Experimentally, USbSe (P4/nmm) has an ordered moment of 1.5 μB (ZrSiS type, for U). At the TASK level, USbSe [P4/nmm] shows a N(E) within ~0.2 eV of EF of 0.745 states/eV per atom, a spin polarization around the Fermi energy of 77.33 % and a maximum local spin moment of 2.692 Bohr magnetons.

According to r2SCAN, Au4Ti [#87] (biaxially strained by -2% in the (001) plane) (remark: doubtful: the average over energy may be far from the value at the Fermi level itself, and can even change the other way) has a N(E) within ~0.2 eV of EF of 0.597 states/eV per atom.

At the HSE12s level, As4Te3 [#166] shows a N(E) within ~0.2 eV of EF of 0.082 states/eV per atom.

According to mBEEF, MnPtFe4 [Cmmm] has a N(E) within ~0.2 eV of EF of 0.599 states/eV per atom, a spin polarization around the Fermi energy of -51.50 % and a maximum local spin moment of 3.724 Bohr magnetons.

According to r2SCAN, Ni8W [#139] has a N(E) within ~0.2 eV of EF of 1.180 states/eV per atom, a VRH shear modulus G of 97.93 GPa, a modulus of elasticity (Hill average) of 259.2 GPa, a C11 of 410.0 GPa, a C12 of 115.0 GPa and a C13 of 207.8 GPa.

At the r2SCAN level, Ni3Sn-type InTi3 (under uniaxial strain of +1% in the [1-100] direction, other dimensions fixed) shows a N(E) within ~0.2 eV of EF of 0.870 states/eV per atom, an E(ε) − E(0) of 0.633 meV atom⁻¹ and a σ (uniaxial, tension positive) of 1.748 GPa.

At the LDA level, AsAuCu2Se4 [#111] shows a N(E) within ~0.2 eV of EF of 0.578 states/eV per atom.

According to PBEsol, NiSn2U2Zn [#187] (biaxially strained by +2% in the (0001) plane) has a N(E) within ~0.2 eV of EF of 1.315 states/eV per atom, a spin polarization around the Fermi energy of 28.09 %, an E(ε) − E(0) of 6.238 meV atom⁻¹ and an average in-plane normal stress (+ tensile, − compressive) of 3.113 GPa.

At the PBEsol level, Cu2NiRh3 [#99] shows a N(E) within ~0.2 eV of EF of 1.278 states/eV per atom.

At the AM05 level, CuZr [#221] (+3% axial strain in the [111] direction) shows a N(E) within ~0.2 eV of EF of 1.383 states/eV per atom and an average band velocity magnitude at EF of 2.976 10⁵ m/s.

At the N12 level, K2S6TaZr [#225] shows a N(E) within ~0.2 eV of EF of 0.379 states/eV per atom, a VRH shear modulus G of 39.16 GPa, a modulus of elasticity (Hill average) of 100.7 GPa, a C11 of 174.5 GPa, a C12 of 29.91 GPa and a C44 of 25.32 GPa.

At the PBEsol level, Nb2Si2Ta [#127] shows a N(E) within ~0.2 eV of EF of 0.617 states/eV per atom.